Calculations on Mo₂RhCo [I4/mmm] with HSE06 hybrid DFT yield a V/N of 13.4 Å3/atom.